Calculated properties

Task: estimate the r²SCAN+rVV10 result for initially bare anatase TiO2(101), after replacing 5.2 O per nm² by S (1.16 nm² cell).
Answer: average Bader charge, before surface modification, on surface Ti atoms that receive 1 added S 2.32 e, mean Bader charge of surface Ti bonded to 1 added S, after modification 2.21 e, d$_{bb}$(Ti–O), mean over intact back bonds, before modification, surface Ti bonded to 1 added S 1.971 Å and d$_{bb}$(Ti–O), mean over intact back bonds, after modification, surface Ti bonded to 1 added S 1.945 Å

Task: estimate the rev-vdW-DF2 result for a single Mn atom adsorbed on the bare (001) surface of W$_{2}$N in the tetragonal β-Mo$_{2}$N structure (remark: the adatom is metastable, as it's lower once it enters or rearranges the surface; the surface is metastable, as it has a lower form).
Answer: closest W separation at the energetically most favourable adsorption site 2.64 Å, z$_{ad}$ − z$_{top}$(clean) at the lowest-energy site 1.33 Å, Bader charge at the preferred adsorption site 0.11 e and absolute Hirshfeld spin moment of the adatom at its most stable site 3.63 μ_B

Task: estimate the DFT-LDA result for wurtzite AlN with B on 16.7% of the cation sites ((0001) film at +1% biaxial strain, one quasi-random Al40B8N48 cell) (remark: not checked against measurements).
Answer: piezoelectrically stiffened longitudinal sound velocity along the c axis 11.01 km s⁻¹

Q: What does HSE06-D3(BJ)//r²SCAN+rVV10 give for a neutral In atom on Si's site in hydrogen-passivated silicon (110) surface (1.25 nm² supercell) (remark: its electronic state is in doubt; its k-points omit Γ, so the gap may be too wide)?
A: The calculated gap of the thin slab with its surface states (with In in the sixth atomic layer) is 0.19 eV, the highest occupied level of the slab (with In in the sixth atomic layer, relative to vacuum) is -5.09 eV and the lowest unoccupied level of the slab (with In in the sixth atomic layer, relative to vacuum) is -4.90 eV.

Task: estimate the DD-r²SCAN result for a defect pair of As on the Si site and a H interstitial (As$_\text{Si}$–H$_\text{i}$) in alpha-quartz SiO$_{2}$ (space group P3$_{2}$21, trigonal) (μ$_{tot}$(q = +2) = 0 μB, μ$_{tot}$(q = +1) = 1 μB) (remark: it has rearranged away from the named sites; one charge is never the lowest (negative U); the pair isn't bound at some charges).
Answer: configuration-coordinate difference ΔQ between the q = +2 and q = +1 equilibrium geometries 5.67 amu^½ Å and maximum atomic displacement between charge states +2 and +1 0.84 Å

Q: What does PBEsol ΔSCF on r²SCAN+rVV10 geometries give for a Ga atom (bonded to 2 C, and to O of the surface) of intact adsorbed GaEt3 on clean surface of InGaZnO$_{4}$ in the amorphous phase (adsorbate coverage of 0.86 per nm²) (remark: its lab check passed, but had no case like this; one small patch, and a learned potential made the glass; partly dissociated, with a bond stretched by over 18%; at best metastable, as a reacted form is lower)?
A: The Ga 2p3/2 binding energy shift relative to the substrate peak is 0.01 eV.

Q: What does rev-vdW-DF2//r²SCAN+rVV10 give for the reaction [C6H5N]H* + Hf(NEtMe)4 → [C6H5N]Hf(NEtMe)3* + HNEtMe (Hf(NEtMe)4 = tetrakis(ethylmethylamido)hafnium) at a full inhibitor layer of aniline (bound by aniline → C6H6N* + ½ H2; 1.9 per nm²) on bare ruthenium(0001) (1.57 nm² supercell) (remark: not checked against measurements)?
A: The apparent barrier (transition state vs. separated reactants) is -0.33 eV, the ΔE‡ (from the adsorbed state) is 0.68 eV, the E(adsorbed products) − E(separated reactants) is -1.28 eV and the reaction energy between isolated reactants and isolated products is -0.70 eV.

Q: What does PBEsol ΔSCF on r²SCAN+rVV10 geometries give for a surface Ru atom (bonded to 6 Al and 4 Ru, and to Hf and I of the adsorbate; 0.1 Å above the adsorbate-free surface's top heavy atom; one of 2 alike) beside intact adsorbed HfI4 on clean RuAl(110) slab (adsorbate coverage of 1.00 per nm²) (remark: its lab check passed, but had no case like this; partly dissociated, with a bond stretched by over 18%; its calibration, in a metal, may not carry over)?
A: The binding energy E$_{b}$ of the ruthenium 3d5/2 level with respect to the Fermi energy after calibration to one experimental line is 279.03 eV.

Task: estimate the optB88-vdW//r²SCAN+rVV10 result for the reaction O-H* + MoCl5 → O-MoCl4* + HCl at a full inhibitor layer of ethanol (bound by EtOH + OH* → C2H5O* + H2O; 5.4 per nm²), less one molecule per cell, on a-Al$_{2}$O$_{3}$ with an OH site density of 7.2 sites/nm² (1.11 nm² supercell) (remark: not checked against measurements; from a constrained structure, not a true saddle; one patch of a glass that a learned potential made; the slab has a lower form).
Answer: apparent barrier (transition state vs. separated reactants) 0.74 eV, ΔE‡ (from the adsorbed state) 1.83 eV and increase in TS energy caused by the inhibitor, relative to the uninhibited surface, each at its best site 1.97 eV

Task: estimate the vdW-DF2 result for MoCl$_{5}$ adsorbed on the bare (110) facet of W (molecular adsorption, coverage 0.88 nm⁻²) (remark: the same calculation in r2SCAN+rVV10 missed its lab check; at best metastable, as a reacted form is lower in r2SCAN+rVV10).
Answer: ΔE$_{ads}$ (negative means binding) -4.42 eV

Task: estimate the r²SCAN+rVV10 result for the reaction Si-N + CH3OH → Si-OCH3 + H-N of one molecule with one Si-N bond in hydrogenated amorphous silicon carbonitride (SiCN:H) with 39% H (modelled as Si36N22C28H54) (at one 1.76 Å bond picked as typical, with the attacked Si bonded to 4 N, and the leaving N to 1 H and 2 Si at angles of 112° and 113° to the bond, before the molecule comes) (remark: the glass is a bond-switching model).
Answer: net atomic charge on the attacked Si (Bader) 3.08 e and atoms-in-molecules (AIM) net charge of the leaving nitrogen -2.01 e

Q: What does r²SCAN on r²SCAN+rVV10 geometries give for one HCl molecule in amorphous hydrogenated silicon carbonitride (a-SiCN:H) containing 21 at.% hydrogen (Si$_{46}$N$_{32}$C$_{26}$H$_{28}$ model) (bottleneck of a single cell, ring of 11 Si + 5 C + 6 N, center 1.77 Å from nearest unperturbed host atom, min. contact H–H 1.42 Å) (remark: not checked against measurements; the glass is a bond-switching model; for the intact gas, which may also react with the glass; counted from a lower form of the glass)?
A: The diffusion energy barrier ΔE$_{diff}$ (top of the easiest pathway through the glass, with the lowest-energy site as zero) is 1.48 eV.

Task: estimate the r²SCAN+rVV10 result for 1L-NbOI$_{2}$ (NbOI$_{2}$-type) (at +2% biaxial strain, in a form with the cell's two metals shifted opposite ways, on the polar form's lattice) (remark: not checked against measurements).
Answer: total energy minus that of the polar form 9.89 meV per 8-atom cell

Q: What does LAK + Boltzmann transport with a constant relaxation time give for HfBeSi (space group P6$_{3}$/mmc, hexagonal) (r2SCAN lattice parameters and atomic positions) (remark: the same calculation in r2SCAN missed its lab check on Hall coefficients for a constant mean free path; a component's sign depends on the scattering that is assumed)?
A: The weak-field ordinary Hall coefficient at 295 K with the magnetic field along the a axis is 1.17 ×10⁻¹⁰ m³/C, the R$_{H}$ (ordinary, B → 0, B ∥ c, T = 295 K, negative if electron-like) is -30.4 ×10⁻¹⁰ m³/C and the direction-averaged initial slope dρ_H/dB of the ordinary Hall resistivity at 295 K (negative if electron-like) is -9.35 ×10⁻¹⁰ m³/C.

Task: estimate the DFT (PBEsol) result for Mn interstitial migration in diamond-cubic Ge (path: the lowest for long-range travel, charge +2).
Answer: E$_{mig}$ 0.44 eV

Task: estimate the LAK result for CaAg2Ge2 (space group I4/mmm) (remark: not checked against measurements).
Answer: ρλ along the a axis at constant λ 18.5 ×10⁻¹⁶ Ω m², product of bulk resistivity and electron mean free path for current along c, with constant mean free path 12.4 ×10⁻¹⁶ Ω m² and direction-averaged ρ₀λ product (constant mean free path approximation) 15.9 ×10⁻¹⁶ Ω m²

Task: estimate the DFT (PBEsol) result for rutile TiO2 with 3 Ce for Ti in 8 formula units (one quasi-random cell, stress-free, space group C2, the ideal rutile cell's axes a ≤ b, single domain at 0 K and fixed strain) (remark: the same calculation in r2SCAN+rVV10 missed its lab check; the cell is polar, so this may be a frozen ferroelectric's response; undoped rutile TiO2 comes out much too soft).
Answer: large-signal ε$_{r}$ (E ∥ c, ±1 MV/cm) 58.4, induced polarization along c at 1 MV/cm 5.08 μC/cm² and stored energy density ∫E dP from 0 to 1 MV/cm along c 2.52 J/cm³

Q: What does RPBE-D3//r²SCAN+rVV10 give for AlCl₃/β-Si₃N₄(0001) with 6.0 nm⁻² Si–H and 6.0 nm⁻² NH (adsorbed as the whole molecule, 0.67 per square nanometre) (remark: not checked against measurements)?
A: The energy of adsorption from half an isolated Al$_{2}$Cl$_{6}$ molecule is -0.94 eV.

Q: What does PBEsol ΔSCF on r²SCAN+rVV10 geometries give for a surface Zr atom (bonded to 6 O, and to O of the adsorbate; 1.3 Å below the adsorbate-free surface's top heavy atom) beside the adsorbed product of the step O-Zr(NMe2)3* + H2O → O-Zr(NMe2)2(OH)* + HNMe2 (earlier: Zr(NMe2)4 binds at O-H and loses NMe2 as HNMe2) on hydroxylated monoclinic ZrO$_{2}$ (-111) facet with 4.5 μ-OH groups per nm² (adsorbate coverage of 0.75 per nm²) (remark: its lab check passed, but had no case like this; the product may have lower forms; less sure for a transition metal in a compound)?
A: The Zr 3d5/2 binding energy shift relative to the substrate peak is 0.26 eV.

Task: estimate the r²SCAN+rVV10//rev-vdW-DF2 result for the surface reaction NH$_{3}$(ads) + F(ads) → NH$_{2}$(ads) + HF(ads) on Ir(111) (remark: not checked against measurements).
Answer: energy change of the surface reaction, each species adsorbed on its own 0.49 eV

Q: What does r²SCAN+rVV10//rev-vdW-DF2 give for an adlayer of SiF on Si-terminated C49-TiSi2(021) (axes a < c < b) (1.36 nm² cell) (remark: not checked against measurements; at best metastable in rev-vdW-DF2)?
A: The mean energy of formation per adspecies at a surface density of 13.3 nm⁻², relative to HF(g), SiH$_{4}$(g) and H$_{2}$(g) is -1.16 eV.

Task: estimate the CCSD(T)//ωB97X-D3(BJ) result for gaseous H2O (name: water).
Answer: vertical ionization energy 12.71 eV

Task: estimate the PBE0-D3(BJ) on r²SCAN+rVV10 geometries result for the reaction Se-Se + HF → Se-F + H-Se of one molecule with one Se-Se bond in GeSe$_{2}$ in the amorphous state (at one 2.31 Å bond picked as typical, with the attacked Se bonded to 1 Se and 1 Ge, and the leaving Se to 1 Se and 1 Ge at an angle of 100° to the bond) (remark: not checked against measurements; a learned potential made the glass).
Answer: energy of the pre-reaction complex relative to the gas-phase molecule and the bare glass -0.35 eV

Task: estimate the RPBE//rev-vdW-DF2 result for C2H4 adsorbed on Mo(321) (remark: the same calculation in rev-vdW-DF2 missed its lab check on binding energies).
Answer: ΔG$_{ads}$ (harmonic approximation, 200 °C, 10 Pa) 0.41 eV, ΔG$_{ads}$ (harmonic approximation, 300 °C, 10 Pa) 0.67 eV and ΔG$_{ads}$ (harmonic approximation, 400 °C, 10 Pa) 0.93 eV

Task: estimate the hybrid DFT (HSE06) result for W on the Hf site (WHf) in o-HfO$_{2}$ (space group Pca2$_{1}$, orthorhombic).
Answer: zero-phonon transition energy for electron capture by the q = +2 defect 3.10 eV, lattice reorganization energy λ (e⁻ capture, initial q = +2) 0.95 eV, mean phonon energy ħω for electron capture at q = +2 82 meV, lower limit of the Huang-Rhys parameter for electron capture at q = +2 11.5, classical electron capture barrier ΔE$_{b}$ (initial charge +2) 1.21 eV and free-to-bound emission peak (radiative electron capture, initial q = +2) 2.15 eV

Task: estimate the transition-state theory on rev-vdW-DF2//r²SCAN+rVV10 (no better than guessing on published processes) result for the initial uptake of HfCl4 after the inhibitor (dimethylamino)trimethylsilane (100 Pa; a full layer wherever it stays) on TiN(111) with a full O layer on the sites of the next N layer and one third of the O terminated by H, versus amorphous SiO$_{2}$ (4.1 OH/nm²) (precursor partial pressure 10 Pa) (remark: this method missed its lab check on sticking probabilities; first steps on ideal surfaces, not a film's selectivity; one patch of a glass that a learned potential made; the slab has a lower form; this approach missed its lab check on selectivity; uptake on SiO2 may be too high; uptake on oxidised TiN is rough).
Answer: log₁₀ of the uptake-rate ratio of oxidized TiN to SiO$_{2}$ at 150 °C 16.5 and log₁₀ of the uptake-rate ratio of oxidized TiN to SiO$_{2}$ at 250 °C 14.3

Q: What does hybrid DFT (HSE06) give for Hf_i near the m-HfO$_{2}$(001)/a-SiO$_{2}$ interface (1.1 Å inside a-SiO$_{2}$ from interface 2, O coordination number 5 (q = +4) and 6 (q = -2)) (remark: one site in one model; includes a wider rearrangement of the stack; the defect moves or rebonds away from this site; this method missed its lab check; includes rebonding)?
A: The configuration-coordinate difference ΔQ between the 0 and -2 charge states is 12.5 amu^½ Å.

Q: What does RPBE give for MoSi$_{2}$ (C11b) (211) twin boundary with Si on Mo sites (0.85 nm² per antisite atom) (remark: not checked against measurements; the antisite atom relaxes over 1 Å off that site)?
A: The solute segregation energy to the energetically preferred site from a substitutional site in bulk MoSi$_{2}$ (negative if bound) is -2.39 eV.

Q: What does optB88-vdW//rev-vdW-DF2 give for C$_{2}$H$_{5}$(ads) → CH$_{3}$CH(ads) + H(ads) on NiAl(110) with mixed Al/Ni termination (remark: not checked against measurements)?
A: The energy change of the surface reaction, each species adsorbed on its own is 0.50 eV.

Q: What does hybrid DFT (HSE06) give for wz-ZnO:Na,Al with 8.33% Na and 8.33% Al as percentages of all cation sites (stress-free, Zn$_{40}$Na$_{4}$Al$_{4}$O$_{48}$ SQS supercell, one configuration) (remark: not checked against measurements)?
A: The static dielectric constant in the c-plane, strain-clamped is 8.33 and the clamped static relative permittivity along the c axis is 9.19.

Q: What does ωB97M-V//ωB97X-D3(BJ) give for gaseous Ru(allyl)(CO)⁺ (singlet, cation of: (allyl)(carbonyl)ruthenium)?
A: The electronic energy of the triplet state with respect to the singlet state is 0.23 eV.

Task: estimate the HSE06 on r²SCAN geometries result for an O atom (bonded to 3 In and 1 Ga; 3.40 Å from the defect) at an O vacancy (charge +2; the missing O was bonded to 3 In; nearest metals In at 1.7 Å, In at 2.3 Å, In at 2.4 Å, In at 3.1 Å and In at 3.3 Å) in amorphous indium gallium zinc oxide with an atomic ratio of In:Ga:Zn = 10:1:1 (remark: such values missed their lab check; a learned potential made the glass; includes a lasting rearrangement of the glass).
Answer: ¹⁷O quadrupolar coupling constant C_Q -2.40 MHz